DFT-PBEsol gives tetragonal Mn2Mo3Pt2Ni3 [P4/mmm, tetragonal] (ε_biax = -1% in the (110) plane) a mean atomic volume of 13 A^3/atom.